First-principles data

| Crystal | Space group | System | Theory | Calculated band gap [eV] | measured |
|---|---|---|---|---|---|
| wurtzite GaN | P63mc | +3.6% biaxial strain in the (0001) plane | r2SCAN | 1.82 | unstrained GaN (hexagonal, P63mc): band gap 3.44 eV (298 K) |